the reaction CF3CO* → CCF3* + O* on Ir(100) by r2SCAN+rVV10//rev-vdW-DF2 (remark: the same calculation in rev-vdW-DF2 missed its lab check) → energy barrier for the surface reaction from the adsorbed initial state 0.69 eV
Si₃H₈* → SiH₃SiH₂SiH₂* + H* step on Si-terminated CoSi₂(111) at a 1,4-diisopropyl-1,4-diazabutadiene (iPr-dad) precoverage of 0.7 nm⁻², 1.49 nm² cell, iPr-dad: 1,4-diisopropyl-1,4-diazabutadiene by optB88-vdW//rev-vdW-DF2 (remark: the same calculation in rev-vdW-DF2 missed its lab check on clean surfaces' barriers) → energy barrier for the surface reaction from the adsorbed initial state 0.62 eV, transition-state energy relative to the gas-phase reactant -0.21 eV
the reaction CCO* → CO* + C* on Rh(100) by optB88-vdW//rev-vdW-DF2 (remark: the same calculation in rev-vdW-DF2 missed its lab check) → energy barrier for the surface reaction from the adsorbed initial state 0.51 eV
reaction CNH2* → NH2* + C* on Al/Cu-terminated η2-CuAl(001) (axes b < c < a) by rev-vdW-DF2 (remark: this method missed its lab check) → energy barrier for the surface reaction from the adsorbed initial state 0.79 eV
the reaction CH3C(CH2)CH2* → tmm* + H* on Al-terminated NiAl(100), tmm: trimethylenemethane by RPBE//rev-vdW-DF2 → energy barrier for the surface reaction from the adsorbed initial state 0.81 eV
step CH₃OH* → CH₂OH* + H* on TMM-precovered Ru(0001) (2.9 TMM/nm²), 1.02 nm² cell, tmm: trimethylenemethane by optB88-vdW//rev-vdW-DF2 (remark: the same calculation in rev-vdW-DF2 missed its lab check on clean surfaces' barriers) → energy barrier for the surface reaction from the adsorbed initial state 0.98 eV, transition-state energy relative to the separately adsorbed products 0.59 eV, transition-state energy relative to the gas-phase reactant 0.65 eV
reaction Ti(CH3)Cp2* → TiCp2* + CH3* on Si/Ti-terminated C54-TiSi2(131) (axes a < b < c) by r2SCAN+rVV10//rev-vdW-DF2 (remark: the same calculation in rev-vdW-DF2 missed its lab check; an adsorbate's ring lies on the surface, and has nearly left its metal) → energy barrier for the surface reaction from the adsorbed initial state 0.60 eV
reaction Ru(cyclo[CCHCHCHCH])* → Ru* + cyclo[CCHCHCHCH]* on Ru/Si-terminated CsCl-type RuSi(110) precovered with 14.4 Si per nm², 0.97 nm² cell by RPBE//rev-vdW-DF2 (remark: the surface itself rearranges; the layer rearranges into a higher form than its reference, and a lower one may exist; an adsorbed state may be short-lived; only an estimate, as no saddle converged) → energy barrier for the surface reaction from the adsorbed initial state 1.97 eV
Hf(NH₃)Br₃* → Hf(NH₃)Br₂* + Br* on Hf/N-terminated HfN(100) by r2SCAN+rVV10//rev-vdW-DF2 (remark: the same calculation in rev-vdW-DF2 missed its lab check) → energy barrier for the surface reaction from the adsorbed initial state 0.29 eV
reaction TiCpCl3* → TiCl3* + (Cp)* on Al-terminated γ-TiAl(110) precovered with 7.3 Cl per nm², 1.37 nm² cell by r2SCAN+rVV10//rev-vdW-DF2 (remark: the same calculation in rev-vdW-DF2 missed its lab check on clean surfaces' barriers; the surface itself rearranges; the energy of spin polarization is rev-vdW-DF2's; the layer rearranges into a lower form than its reference; the program warned about an electronic state; counts from the reactant's rearranged layer; the search may have missed a lower arrangement of the layer; may include a further rebuilding of the surface; the layer is metastable; a lower path may have been missed; only an estimate, as no saddle converged; the slab's lower magnetic state isn't used) → energy barrier for the surface reaction from the adsorbed initial state 2.57 eV
the reaction SiH2I2* → SiH2I* + I* on Si-terminated tetragonal MoSi2(112) precovered with 14.5 F per nm², 1.24 nm² cell by optB88-vdW//rev-vdW-DF2 (remark: the same calculation in rev-vdW-DF2 missed its lab check on clean surfaces' barriers; the surface itself rearranges; an adsorbed state may be short-lived; the layer has a lower arrangement that the search missed; the layer rearranges into a higher form than its reference, and a lower one may exist; may include a further rebuilding of the surface; only an estimate, as no saddle converged) → energy barrier for the surface reaction from the adsorbed initial state 4.59 eV
the reaction Si3H8* → SiH3SiH2* + SiH3* on Si-terminated IrSi(011) (axes b < a < c) precovered with 7.6 Si per nm², 1.57 nm² cell by r2SCAN+rVV10//rev-vdW-DF2 (remark: the same calculation in rev-vdW-DF2 missed its lab check on clean surfaces' barriers) → energy barrier for the surface reaction from the adsorbed initial state 0.66 eV, transition-state energy relative to the separately adsorbed products 2.06 eV, transition-state energy relative to the gas-phase reactant 0.06 eV